Calculated properties

HSE06 ΔSCF on r2SCAN geometries predicts that a Ga atom (neighbours O at 1.82, 1.83, 1.85 and 1.87 Å; nearest metal Ga at 3.03 Å) in amorphous oxide of In and Ga in the atomic ratio 1:5 (defect-free, quenched sample 4) (remark: not checked against measurements; a learned potential made the glass) has a Ga 2p binding energy relative to the average for gallium in the defect-free film of -0.01 eV.
HSE predicts that substitutional Ti on the Si site near the Si(001) surface covered with Si4O5N2 (1.5 Å into the amorphous Si4O5N2 from interface 2, at a site bonded to 1 N + 3 O) (remark: one site in one model; shallow levels aren't counted) has a charge state stable for all Fermi levels in the Si band gap of 0.00 e.
LDA gives 1L CuAlP2S6 (CuInP2S6 prototype) (in a form with no polar shift, on the polar form's lattice) (remark: not checked against measurements) an energy difference ΔE vs. the polar structure of 121.73 meV per 10-atom cell.
HSE06 ΔSCF on r2SCAN geometries gives the iridium interstitial (Ir_i) in gallium nitride (charge -1, atom: N with 3 Ga at 1.85 to 1.95 Å and 1 Ir at 2.10 Å, 2.1 Å from the defect) (remark: such values missed their lab check) a N 1s core-level binding energy shift from the defect-free crystal of -1.44 eV.
HSE predicts that an O atom (bonded to 2 Hf at 1.95 to 2.01 Å with an angle of 166°; 3.6 Å from the defect's centre; 2.5 Å into the amorphous HfO2 from the interface) at a Ge dangling bond (backed by two Ge and one O) with added Cl (charge 0; 0.1 Å into the amorphous HfO2 from the interface) in a stack of HfO2 on Ge(001) (remark: one small model of the interface) has an IAO-derived net atomic charge q(O) in the ground state of -0.80 e.
RPBE//r2SCAN+rVV10 gives the reaction RuO4 → RuO3* + O* (dissociative adsorption) on uncovered Ir(111) surface (1.02 nm² cell) (remark: r2SCAN+rVV10 missed its lab check on barriers; a barrierless path may exist; a lower path may exist) an E_a (relative to the adsorbed state) of 0.31 eV, an energy of the transition state above the separated reactants of -0.96 eV and a barrier for the reverse reaction of 0.30 eV.
r2SCAN+rVV10 gives zinc-blende-type GaN alloyed with Be and Ti at cation fractions of 4.17% and 4.17%, respectively (stress-free, one quasi-random Ga44Be2Ti2N48 cell) an average Bader charge per Ga atom of 1.65 e, an average Bader charge per Ti atom of 2.04 e, an average Bader charge per Be atom of 1.73 e and an average Bader charge per N atom of -1.67 e.
rev-vdW-DF2 gives the dissociation of adsorbed SiH3Cl into adsorbed SiH2Cl and H on PF3-precovered Ni/Si-terminated NiSi(111) (2.6 PF3/nm²) (1.16 nm² cell) (remark: not checked against measurements; an adsorbed state may be short-lived) a ΔE of reaction with adsorbates at infinite separation of -1.40 eV.
r2SCAN on HSE06 geometries gives antimony at the nitrogen position (Sb_N) in aluminum nitride (charge +1, spin 1/2, about C3v symmetry, nucleus: Sb with 4 Al at 2.39 to 2.55 Å, part of the defect and with the most spin) a ¹²¹Sb NQCC of -821 MHz and a spin density integrated over the atom's Voronoi cell of 0.432 electrons.
PBEsol on HSE06 geometries gives Al on Ge's site next to Al on Ge's site in rutile GeO2 (space group P42/mnm) (charge -1, spin 1/2, about Cs symmetry, nucleus: O with 2 Ge at 1.85 to 1.88 Å and 1 Al at 1.88 Å, 2.65 Å from the atom with the most spin, mean of 2 alike) a ¹⁷O isotropic hyperfine coupling constant of -2.05 MHz, an A_dip(¹⁷O) (A∥ = A_iso + 2A_dip) of -6.38 MHz, an eQV_zz/h at the ¹⁷O nucleus of 5.86 MHz and a spin density integrated over the atom's Voronoi cell of 0.038 electrons.
HSE06 (partly with r2SCAN force constants) + T-matrix and Boltzmann transport gives K on Ga's site in β-Ga2O3 (space group C2/m) (octahedral Ga site, charge -2, no free-carrier scattering, 1e20 defects/cm³, axes b < c < a) (remark: the same calculation in r2SCAN missed its lab check on dopants that give free carriers; the defect's scattering is probably a little low) a lattice thermal conductivity along the a axis at room temperature of 10.1 W/m·K, a b-axis lattice thermal conductivity κ_lat at room temperature of 15.7 W/m·K and a κ_lat normal to the ab plane at room temperature of 13.6 W/m·K.
rev-vdW-DF2 gives the band of the Si-O stretch of OH bonded to Si (mixed with the bend of OH bonded to Si; motion of the slab's own bonds; the higher in wavenumber of 2 such; 4 modes per cell) on α-cristobalite SiO2(101) with 4.9 single silanols per nm² (1.6 nm² cell) (remark: such values missed their lab check in r2SCAN+rVV10) an intensity-weighted average harmonic wavenumber of 936 cm⁻¹.
PBE0-D3(BJ)/SMD//B3LYP-D4 gives the aqueous cleavage of the Si-Si bond of SiH(OSiH3)(SiH3)-SiH3 (a cluster model of silicon's native oxide) by acid hydrolysis with H3O⁺ (3 further explicit waters, etchant at 1 mol/L, direct path with no adduct) (remark: this method missed its lab check; probably too high, as the hydronium must stay beside the bond) an activation free energy at 25 °C (largest rise from the reactants or any earlier minimum) of 161.0 kJ mol⁻¹ and a log₁₀(k_TST/s⁻¹) per bond (25 °C, [etchant] = 1 M) of -15.4.
r2SCAN+rVV10 predicts that a vacuum-separated Hf0.5Zr0.5O2 (-111) slab containing 6 cation layers and constructed from the monoclinic structure (space group P21/c) (Hf and Zr in alternate planes, with 2 H2O taken up on each face, doped with 1 La for Hf and 1 interstitial H per 44 Å² cell, dopants in the outermost cation layer at the face with the higher vacuum level before doping) (remark: not checked against measurements; sensitive to the arrangement of H) has an average change in bond vectors upon doping, cation layer 1 counted from the side whose vacuum level is higher before doping of 0.36 Å, an average change in bond vectors upon doping, cation layer 2 counted from the side whose vacuum level is higher before doping of 0.06 Å, an average change in bond vectors upon doping, cation layer 3 counted from the side whose vacuum level is higher before doping of 0.02 Å, an average change in bond vectors upon doping, cation layer 4 counted from the side whose vacuum level is higher before doping of 0.00 Å, an average change in bond vectors upon doping, cation layer 5 counted from the side whose vacuum level is higher before doping of 0.00 Å and an average change in bond vectors upon doping, cation layer 6 counted from the side whose vacuum level is higher before doping of 0.01 Å.
ωB97M(2) with measured sublimation enthalpies gives the reaction PtF6(g) + 1/2 B2H6(g) → Pt(s) + BF3(g) + 3 HF(g) (remark: the same calculation in ωB97M-V missed its lab check) a 298 K reaction enthalpy of -14.10 eV.
r2SCAN+rVV10 predicts that near-interfacial V_O in an amorphous Al2O3/SiO2 bilayer, both layers amorphous (0.9 Å into the amorphous SiO2 from interface 1, total charge 0, reaction: Si-Si + HF → Si-F + H-Si) (remark: one path at one site in one model; not checked against measurements) has an E_IS relative to neutral site + HF(g) of -0.50 eV, a transition-state energy relative to the isolated neutral site and gas-phase HF of 1.31 eV and an energy change from the isolated neutral site and gaseous HF to the final state of -0.54 eV.
LAK on r2SCAN geometries predicts that an O atom (bonded to 1 In and 3 Zn at 1.94 to 2.27 Å) in amorphous In-Ga-Zn oxide (In:Ga:Zn = 2:1:3) (defect-free, quenched sample 3) (remark: such values missed their lab check; a learned potential made the glass) has a ¹⁷O C_Q of 0.94 MHz.
r²SCAN predicts that an O atom (bonded to 1 In, 1 Ga and 1 Zn; 3.01 Å from the defect) at interstitial H (charge +1; as a hydroxyl; nearest metals In at 2.6 Å, In at 2.7 Å, Ga at 2.7 Å, In at 2.8 Å and In at 3.0 Å) in amorphous In-Ga-Zn-O (In:Ga:Zn = 2:1:2) (remark: such values missed their lab check; a learned potential made the glass; the sign means little, as η is near 1) has a ¹⁷O C_Q of -3.01 MHz and an EFG asymmetry parameter η of 0.95.
harmonic transition-state theory on RPBE//rev-vdW-DF2 gives the reaction Ti(N(CH3)2)2Cl2* → Ti(CH3NCH2)(N(CH3)2)Cl2* + H* on Si-terminated C54-TiSi2(111) precovered with 8.8 Si per nm² (1.36 nm² cell) (remark: may be too fast, as any rise to the separated fragments isn't counted) a reactive sticking coefficient at 300 °C (log10) of -18.5.
r2SCAN-D4//rev-vdW-DF2 predicts that solid Ca(C12H26O6)(hfac)2 (C12H26O6 has SMILES COCCOCCOCCOCCOCCOC) (molecular crystal, space group C2/c, 4 formula units per primitive cell, hypothetical packing copied from the Ba analogue) (remark: the same calculation in rev-vdW-DF2 missed its lab check on differences between like compounds) has an electronic energy change on sublimation (no vibrational terms) of 130.1 kJ mol⁻¹, a molar enthalpy of sublimation at T = 298 K, taken as the electronic sublimation energy minus 2RT of 125.1 kJ mol⁻¹ and a D4 London dispersion contribution to the sublimation energy (no vibrations) of 91.3 kJ mol⁻¹.
PBEsol with a finer k-mesh on r2SCAN+rVV10 geometries gives ferroelectric orthorhombic (Pca2_1) Hf0.5Zr0.5O2(111) sandwiched between short-circuited Rh(111) electrodes (6 cation planes thick, ordered alloy, fcc Rh strained to fit the film, abrupt single-domain model, polarization counted from cubic fluorite, with 1/2 F added for each outermost cation at its top interface, polarized toward the top interface) (remark: the same calculation in HSE06 missed its lab check; rough, as the potential in the film isn't linear; the film became distorted at an interface) an E_C − E_F at the interface that the polarisation points away from of 1.97 eV, an electron Schottky barrier height with polarization pointing toward the interface of 2.21 eV, a depth of the valence-band maximum below the electrode Fermi level (P away from the interface) of 2.13 eV and a depth of the valence-band maximum below the electrode Fermi level (P toward the interface) of 1.89 eV.
rev-vdW-DF2 gives the reaction Al(CH3)3* → Al(CH3)2* + CH3* on Al-terminated θ-CuAl2(001) precovered with 1.1 iPr-amd per nm² (1.83 nm² cell, iPr-amd: N,N'-diisopropylacetamidinate) a d_TS(Al-C), breaking bond of 2.68 Å, a modulus of the imaginary harmonic frequency of the transition structure on a rigid slab of 86 cm⁻¹, a net charge on the adsorbate at the saddle point (Bader partitioning) of -0.40 e and a zero-point vibrational energy correction to the forward reaction barrier of 0.00 eV.
r2SCAN ΔSCF gives an O atom (neighbours Zn at 1.93 Å (which has 4 O), Zn at 1.96 Å (4 O), In at 2.16 Å (6 O), Zn at 2.28 Å (5 O); 3.98 Å from the defect) at an O vacancy (charge 0; the missing O was bonded to 1 In and 3 Zn; nearest metals Zn at 1.5 Å, Zn at 1.7 Å, Zn at 1.8 Å, In at 2.8 Å and In at 2.9 Å) in amorphous In-Zn oxide (In:Zn = 1:2) (remark: not checked against measurements; a learned potential made the glass) an O 1s binding energy relative to the average for oxygen in the defect-free film of -0.15 eV.
r²SCAN predicts that an O atom (bonded to 2 In and 1 Zn; 2.28 Å from the defect) at an O vacancy with one H 4.6 Å away (charge +1; as H on metal; the missing O was bonded to 1 In and 3 Zn; the metals nearest to the vacant site are Zn at 1.9 Å, Zn at 2.3 Å, In at 2.6 Å, Zn at 2.9 Å and Ga at 3.2 Å) in melt-quenched amorphous InGaZnO4 (quench rate 270 K/ps) (remark: such values missed their lab check; a learned potential made the glass; includes a lasting rearrangement of the glass) has a ¹⁷O C_Q of 5.75 MHz and an EFG asymmetry parameter η of 0.37.
ωB97X-D3(BJ) predicts that the gas-phase ligand exchange RuOF4 + AlH(CH3)2 → RuH(O)F3 + Al(CH3)2F (remark: a species has a lower, rearranged form) has a molar reaction entropy Δ_rS at T = 298 K and p = 1 bar of 18.9 J/(mol K) and a vibrational zero-point term in Δ_rH of 4.9 kJ mol⁻¹.
HISS predicts that B on Si's site with added H near the interface of pseudomorphic Si0.75Ge0.25 on Si(001) (0.7 Å into the Si0.75Ge0.25 from interface 1) (remark: one site in one model; shallow levels aren't counted) has a stable charge state across the Si0.75Ge0.25 band gap of 0.00 e.
binary-encounter-Bethe (BEB) theory on G0W0 levels//ωB97X-D3(BJ) predicts that gaseous SnMe(NH2) (name: amido(methyl)tin) (remark: not checked against measurements) has a Maxwellian-averaged ionization rate coefficient at an electron temperature of 2 eV of 6.8e-16 m³/s, a Maxwellian-averaged ionization rate coefficient at an electron temperature of 3 eV of 4.2e-15 m³/s, a Maxwellian-averaged ionization rate coefficient at an electron temperature of 5 eV of 2.2e-14 m³/s and a Maxwellian-averaged ionization rate coefficient at an electron temperature of 10 eV of 9.3e-14 m³/s.
DD-PBE0 on HSE06 geometries predicts that Ca on Si's site in 4H-SiC (space group P63mc) (4H polytype, charge 0, spin 1, on the quasi-cubic site of Si, about Cs symmetry, nucleus: Si with 4 C at 1.87 to 1.89 Å, 4.49 Å from the atom with the most spin, mean of 2 alike) has a spin density integrated over the atom's Voronoi cell of 0.009 electrons.
PBEsol at r2SCAN's lattice predicts that Al on La's site next to a vacancy of O in hexagonal La2O3 (space group P-3m1) (charge +2, at a 6-fold site of O, 4-fold site of O and a 4-fold site of O, C1 symmetry) has a ⟨d(Al–O)⟩ over 4 O neighbors of the defect Al of 1.828 Å.
PBEsol on HSE06 geometries predicts that Ag on Mg's site in MgO (space group Fm-3m) (charge +2, spin 1/2, about D4h symmetry, nucleus: O with 5 Mg at 2.11 to 2.13 Å and 1 Ag at 2.17 Å, 2.17 Å from the atom with the most spin, mean of 2 alike) has a ¹⁷O isotropic hyperfine coupling constant of -42.0 MHz, an A_dip(¹⁷O) (A∥ = A_iso + 2A_dip) of -36.0 MHz, an eQV_zz/h at the ¹⁷O nucleus of -4.81 MHz and a spin density integrated over the atom's Voronoi cell of 0.225 electrons.
r2SCAN+rVV10 gives a shorted capacitor of polar (Pca21) HfO2 (001) between Ti-ended TiN(111) electrodes (8 cation planes thick, rock-salt TiN strained to fit the film, abrupt single-domain model, polarization counted from cubic fluorite, with 1/2 F added for each outermost cation at its top interface, polarized toward the top interface) (remark: not checked against measurements) an electric field across the film thickness (negative when opposing the polarisation) of -1.7 MV/cm.
DD-PBE0 on HSE06 geometries predicts that the aluminum–beryllium complex (Al_C–Be_C) in carbon (space group Fd-3m) (charge 0, spin 1/2, about Cs symmetry, nucleus: C with 4 C at 1.53 to 1.54 Å, 2.41 Å from the atom with the most spin, mean of 2 alike) has a ¹³C isotropic hyperfine parameter a_iso of 16.9 MHz, a dipolar part of the ¹³C hyperfine interaction, (A∥ − A_iso)/2 of 4.91 MHz and a spin density integrated over the atom's Voronoi cell of 0.034 electrons.